First-principles data

V_O with added N near the a-HfO₂/a-SiO₂ interface, within non-crystalline HfO₂, 2.0 Å from interface no. 1 / HSE06 hybrid DFT (remark: one site in one model; not checked against measurements) / binding energy (positive if bound) relative to a free N atom (charge 0 before and after): 6.01 eV / binding energy (positive if bound) relative to a free N atom (charge -1 before and after): 9.52 eV / binding energy (positive if bound) relative to a free N atom (Fermi level at the CBM of amorphous HfO2): 8.77 eV
Sb-for-Si substitution at the (Si2O)≡Si• dangling-bond site near Al₂O₃ on Si(001), 0.6 Å from the bottom Al₂O₃/Si(001) interface (interface 2), on the Si side / TASK (remark: one site in one model; shallow levels aren't counted) / stable charge with the Fermi level at the VBM of Si: -1 e / stable charge with the Fermi level at the CBM of Si: -2 e
polar o-phase of ZrO₂ (Pca2₁), (011) film, in-plane biaxial strain 0%, best (lowest) unconstrained path found for reversing P in 32 f.u. / DFT-LDA (remark: not checked against measurements) / switching barrier: 41.7 meV per formula unit
B-Nb2O5 in C2/c, Li on Nb's site / HSE06 hybrid DFT (remark: the host's gap is unsure) / transition level above valence band (+1/-1): 1.54 eV / transition level below conduction band (+1/-1): 2.54 eV
alpha-germanium monoselenide, Cd replacing Ge / HSE06 hybrid DFT / distance from the Cd atom to its nearest neighbour, Se (charge 0): 2.67 Å / displacement of the Cd atom from the lattice site (charge 0): 0.45 Å / distance from the Cd atom to its nearest neighbour, Se (charge -1): 2.75 Å / displacement of the Cd atom from the lattice site (charge -1): 0.43 Å / distance from the Cd atom to its nearest neighbour, Se (charge -2): 2.79 Å / displacement of the Cd atom from the lattice site (charge -2): 0.49 Å
Sn diffusion along the Σ11 (113)[11̄0] symmetric tilt grain boundary in fcc Rh / RPBE (remark: the same calculation in r2SCAN missed its lab check) / segregation energy from its most stable site in bulk Rh (negative if bound): -0.27 eV
amorphous Ga-Zn oxide (Ga:Zn = 1:2), Zn atom (bonded to 4 O; 2.95 Å from the defect) at interstitial H (charge -1; as a hydroxyl; nearest metals Zn at 2.4 Å, Zn at 2.4 Å, Zn at 2.4 Å, Zn at 2.7 Å and Ga at 2.9 Å) / HSE06 on r²SCAN geometries (remark: such values missed their lab check; a learned potential made the glass; it may ionize in a larger cell; metals trap two of the electrons, and in HSE06 such forms are almost never as stable as charge +1; includes a lasting rearrangement of the glass; the sign means little, as η is near 1) / quadrupole coupling C_Q of ⁶⁷Zn: -11.7 MHz
near-interface N_O in an a-HfO₂/a-In₃GaZn₂O₈ stack, z = 6.4 Å into a-In₃GaZn₂O₈ (z = 0 at interface 1), bonding neighbors: 1 Ga, 2 In, 1 Zn / r2SCAN meta-GGA (remark: one site in one model; a metastable level in HSE06; the glass itself may hold the carrier; includes a wider rearrangement of the stack; the same calculation in HSE06 missed its lab check) / transition level above valence band of amorphous In3GaZn2O8 (+3/+2): 0.34 eV / transition level above valence band of amorphous In3GaZn2O8 (+2/0): 0.89 eV / transition level above valence band of amorphous In3GaZn2O8 (+1/0): 0.35 eV
the aqueous cleavage of the Si-Ge bond of Si(OH)F2-GeH3 (a cluster model of SiGe) by water, 3 further explicit waters, in pure water, associative path / ωB97M-V/SMD//B3LYP-D4 (remark: this method missed its lab check) / electronic energy of the product complex relative to the separated reactants: -124.3 kJ/mol
RuAl in Pm-3m, F-O pair (F off-centre on a vacant Ru site and interstitial O), CsCl type structure, 108-site supercell, 4.54 Å apart, sharing no host neighbours, F beside 2 Al, O beside 2 Al and 4 Ru / r2SCAN meta-GGA / change in the relaxation volume on pairing: -1.0 Å³ / largest displacement of a host atom: 0.40 Å / Bader charge of F: -0.94 e / shortest F-Al distance: 1.92 Å / displacement of F off the lattice site: 0.98 Å / Bader charge of O: -1.41 e
ZrSiO4 in I41/amd, interstitial Co / G0W0@r²SCAN + r²SCAN relaxation energies (remark: a lower state may be missing; less sure for a partly filled d or f shell; the host's gap may be too narrow; not converged with the cell's size; not checked against measurements) / transition level above valence band (0/-1): 5.89 eV
a-SiO₂ with 4.1 surface OH sites per nm², band of the O-H stretch of OH bonded to Hf (one mode per cell) at the reacting site after the step (O)2Hf(NEtMe)2* + H2O → (O)2Hf(NEtMe)(OH)* + HNEtMe (earlier: Hf(NEtMe)4 binds at O-H and loses NEtMe as HNEtMe, then the grafted group loses NEtMe as HNEtMe to another O-H), computational cell 1.5 nm² in area / rev-vdW-DF2 (remark: such values missed their lab check in r2SCAN+rVV10; one small patch, and a learned potential made the glass; the product may have lower forms) / harmonic wavenumber: 3777 cm-1
amorphous gallium zinc oxide with an atomic Ga:Zn ratio of 2:1, O atom (bonded to 2 Ga and 1 Zn at 1.88 to 1.94 Å), defect-free, melt-quenched sample 6 / r²SCAN with semicore states (remark: such values missed their lab check; a learned potential made the glass) / quadrupole coupling C_Q of ¹⁷O: 6.23 MHz
hexagonal La₂O₃(0001) hydroxylated to 10.0 OH groups per nm², band of the antisymmetric La-O stretch of OH bonded to three La (mixed with the bend of OH bonded to three La; 2 modes per cell) at the reacting site after the step O-H* + MoO2Cl2 → O-MoO2Cl* + HCl, computational cell 1.2 nm² in area / r²SCAN+rVV10 (remark: not checked against measurements; one of several forms of this termination; the product may have lower forms; less sure, as it couples to atoms that were held) / infrared intensity (per cell, field normal to the surface): 4.9 km/mol
cubic yttria in Ia3̄, cubic, diffusion of the Fe_Y-V_Y complex, path: the lowest for long-range travel, charge -3 / DFT (PBEsol) (remark: a rival form or path lies close; the supercell may bias an open shell's anisotropy; not checked against measurements) / lowest principal value of the saddle's elastic dipole less the ground state's orientation average (positive if it expands the crystal): -12.1 eV / middle principal value of the saddle's elastic dipole less the ground state's orientation average (positive if it expands the crystal): -4.4 eV / highest principal value of the saddle's elastic dipole less the ground state's orientation average (positive if it expands the crystal): 6.9 eV
diamond(100)-(2×1), with one H on each dimer atom, after adsorbing 7.9 O per nm², reaction H2O(g) → O(surface) + H2(g), periodic surface cell, 1.01 nm² in area / RPBE//r²SCAN+rVV10 (remark: r2SCAN+rVV10 missed its lab check on metals) / mean reaction energy (from zero up to this coverage): 0.95 eV
gaseous ScCl3(SMe2), name: trichloro(dimethyl sulfide)scandium / G0W0@ωB97X-D3(BJ)//ωB97X-D3(BJ) (remark: not checked against measurements) / binding energy of occupied level 1 (counted from the highest, with levels of like energy grouped): 11.0 eV / binding energy of occupied level 2 (counted from the highest, with levels of like energy grouped): 11.1 eV / binding energy of occupied level 3 (counted from the highest, with levels of like energy grouped): 11.5 eV / binding energy of occupied level 4 (counted from the highest, with levels of like energy grouped): 11.7 eV / binding energy of occupied level 5 (counted from the highest, with levels of like energy grouped): 12.2 eV / binding energy of occupied level 6 (counted from the highest, with levels of like energy grouped): 12.7 eV
amorphous In-Ga oxide (In:Ga = 1:2), O atom (bonded to 2 In and 2 Ga; 3.26 Å from the defect) at an O vacancy holding one H (charge +1; as H on metal; the missing O was bonded to 1 In and 2 Ga; nearest metals Ga at 1.7 Å, In at 2.2 Å, Ga at 2.4 Å, In at 3.2 Å and Ga at 3.6 Å) / r2SCAN meta-GGA (remark: such values missed their lab check; a learned potential made the glass) / quadrupole coupling C_Q of ¹⁷O: 3.15 MHz / field-gradient asymmetry η: 0.89
bare Ta(110) substrate, ordered monolayer of the phosphonic acid C2H7O3P (R-PO(OH)2 → RPO3H* + ½ H2, R = ethyl) / optB88-vdW on rev-vdW-DF2 geometries (remark: not checked against measurements; a small difference, which magnifies errors) / reaction energy per added molecule (on going from 3.72 to 4.35 per nm², negative if favourable): -3.9 eV / reaction energy per added molecule (on going from 4.35 to 5.21 per nm², negative if favourable): -2.4 eV
interstitial H close to the interface between an h-BN overlayer and monolayer WSe₂, site 0.5 Å deep in the WSe₂ monolayer from interface 2, bound to 1 N (charge +1) or to 1 B (charge -1) / HSE06+D3(BJ) (remark: one site in one model; a metastable level; includes a wider rearrangement of the stack; not converged with the cell's size; this method missed its lab check) / transition level above valence band of monolayer WSe2 (+1/0): 1.58 eV / transition level below conduction band of monolayer WSe2 (+1/0): 0.16 eV / transition level above valence band of h-BN (+1/0): 3.09 eV / transition level below conduction band of h-BN (+1/0): 2.44 eV / transition level above valence band of monolayer WSe2 (0/-1): 0.97 eV / transition level below conduction band of monolayer WSe2 (0/-1): 0.78 eV
Ga₃AlP₄ in P4̄3m, cubic, interstitial Pt atom, ordered alloy / DD-RSH-CAM / distance from the Pt atom to its nearest neighbour, P (charge +2): 2.16 Å / distance from the Pt atom to its nearest neighbour, P (charge +1): 2.24 Å / distance from the Pt atom to its nearest neighbour, P (charge 0): 2.34 Å
gas-phase dissociation Ti(MeCp)H3 → TiH3 + MeCp / r²SCAN-D4//ωB97X-D3(BJ) (remark: not checked against measurements) / bond dissociation energy at 0 K: 3.95 eV
bare Ni(111) substrate, ordered monolayer of the phosphonic acid C11H25O4P (R-PO(OH)2 → RPO3H* + ½ H2, R = 11-hydroxyundecyl), coverage 4.81 molecules nm⁻², 1 per surface cell / BEEF-vdW on rev-vdW-DF2 geometries (remark: not checked against measurements; uncertain by about 0.2 μB) / change in the ferromagnetic slab's spin moment on coating: 0.2 μB per molecule
HF₂⁻-induced splitting of TiF₃-OTi(OH)₃ (TiO₂ model cluster) at its Ti–O bond under aqueous conditions, 3 further explicit waters, etchant at 1 mol/L, a second alternative to the lowest path found, a path on which the metal first binds the new group / PBE0-D3(BJ)/SMD//B3LYP-D4 (remark: this method missed its lab check; the metal has fewer neighbors than in many solids, so may react far more easily than its film; the metal may hold too few waters; ωB97M-V's barriers on metals are below measured ones; forms with a further bridge, which can be much lower, were left out) / Gibbs energy barrier at 25 °C (largest rise from the reactants or any minimum reached first): 70.7 kJ/mol
tetragonal MoSi₂(110) ∥ 3C-SiC(111) (Si-terminated) coincidence interface with Mn on an Si site, Γ = 1/0.71 atoms/nm², 4:9 interface supercell, twisted by 0.1°, SiC lattice strained -2% and -2.3% / r2SCAN meta-GGA (remark: this method missed its lab check; an idealized interface, with no sites tried inside the SiC) / Rice-Wang change in the work of separation per solute atom (negative if embrittling) (solute on the MoSi2 fracture surface): -0.32 eV / change in the work of separation per area (solute on the MoSi2 fracture surface): -0.07 J/m²
gas-phase reaction WOF4(NCMe) → WOF4 + MeCN, NCMe: acetonitrile / PBE0-D3(BJ) (remark: this method missed its lab check) / reaction entropy at 298 K and 1 bar: 139 J/(mol K)
SiH₃SiHSiH₃* on Si-terminated RhSi(011) (MnP prototype, b < a < c) at a preadsorbed Cl coverage of 8.8 nm⁻², slab area 1.58 × 10⁻¹⁴ cm² per cell / rev-vdW-DF2 (remark: this method missed its lab check on clean surfaces; an adsorbed state may be short-lived; an adsorbate has partly split) / change in adsorption energy from the clean surface (positive if weaker): 0.22 eV
initially bare amorphous HfO₂, with O replaced by 2 F at 2.5 per nm², recoil ejection of HfF from the surface, HfF launched outward along the surface normal with 17.18 eV, all its atoms at one velocity, 2 Hf-O and 2 Hf-F surface bonds, Hf 1.83 Å below the highest atom, 1.19 nm² cell at 0 K, single run, the outgoing fragment being the kicked atoms with any ligands still hanging on, minus any that broke away / r²SCAN molecular dynamics (remark: a learned potential made the glass) / magnetic moment within the departing fragment's atomic spheres (at 144.86 fs): 0.00 μB / magnetic moment within the departing fragment's atomic spheres (at 177.14 fs): 0.00 μB
amorphous Al₃O₃N network, reaction Al-N + HCl → Al-Cl + H-N of one molecule with one Al-N bond, one representative site: d(Al–N) = 1.84 Å, attacked Al neighbors 1 O + 3 N, leaving N neighbors 4 Al, ∠Al–N–Al = 102°, 107°, 118° from this bond / r²SCAN+rVV10 (remark: this method missed its lab check on reaction energies; a learned potential made the glass; other bonds change too; the search is unsure in glasses with a metal; the molecule falls apart with no barrier; the attacked bond doesn't fully break; includes a lasting rearrangement of the glass) / reaction energy (from the free gas and the empty glass, negative if favourable): 2.21 eV
2H-phase MoTe₂ (P63/mmc) with 6.25% substitution of O for Te (dopant density 1.6×10²¹ cm⁻³), layered bulk, neutral dopants in a periodic supercell, undoped r2SCAN+rVV10 lattice parameters, without SOC / LAK on r²SCAN+rVV10 geometries (remark: not checked against measurements) / calculated mean energy of the impurity band in the gap (above the valence band edge): 0.59 eV / calculated bottom of the impurity band in the gap (above the valence band edge): 0.29 eV / calculated top of the impurity band in the gap (above the valence band edge): 0.76 eV / filling of the impurity band in the gap: 0.0 % / share on O of the impurity band in the gap: 0.0 % / share on O's neighbors of the impurity band in the gap: 77 %
aqueous-phase Al–O bond scission in the Al₂O₃ cluster model Al(OH)₂(H₂O)-OAl(OH)₂(H₂O) by HO₂⁻ without O–O cleavage in the anion, plus 3 explicit H2O, etchant conc. 1 M, route beginning with attachment of the incoming group to the metal / ωB97M-V/C-PCM//B3LYP-D4 (remark: this method missed its lab check; the metal has fewer neighbors than in many solids, so may react far more easily than its film; the metal may hold too few waters; ωB97M-V's barriers on metals are below measured ones; forms with a further bridge, which can be much lower, were left out) / Gibbs energy barrier at 25 °C (largest rise from the reactants or any minimum reached first): 42.6 kJ/mol / log10 of the Eyring rate per bond in s⁻¹ (25 °C, 1 mol/L of etchant): 5.3
short-circuited metal-insulator-metal stack (metal: W(110), insulator: wurtzite AlN(0001)), 8 cation planes thick, bcc W strained to fit the film, abrupt single-domain model, polarized from bottom to top, with one N vacancy in the outermost layer at the bottom interface, one per 42 Å², neutral cell / RPBE on r²SCAN+rVV10 geometries (remark: not checked against measurements) / vacancy formation energy (relative to N2 at 0 K, uncorrected): 2.32 eV